Simulation summary

Task: estimate the r2SCAN+rVV10 result for the etch step (*Ge)SiF3 + F2(g) → *GeF + SiF4(g) (F2 breaking the last Si-Ge back bond; once the site has reacted with 2 F2) on Si0.5Ge0.5(100)-(2×1), with one F on each dimer atom (at a site where one Si atom starts bonded to F at 1.56, F at 1.59, F at 1.59, Ge at 2.36 Å, 1.22 nm² cell) (remark: one random arrangement of the alloy).
Answer: new Ge–F bond length in the product 1.78 Å

Task: estimate the r2SCAN+rVV10 result for the etch step (*Ge)SiF3 + F2(g) → *GeF + SiF4(g) (F2 breaking the last Si-Ge back bond; once the site has reacted with 2 F2; Ge in place of three of the site's Si neighbours) on mono-F-terminated Si(100)-(2×1) (one F bonded to each dimer atom) (1.18 nm² cell).
Answer: new Ge–F bond length in the product 1.79 Å